| compound | space group | case | theory | energy relative to the P-3m1 order with 12% unlike pairs [meV/atom] |
|---|---|---|---|---|
| TiNbC | P3m1, trigonal | P3m1 configuration, 50% heteroatomic pairs | PET-OMat-S (machine-learned potential) | 6.991 |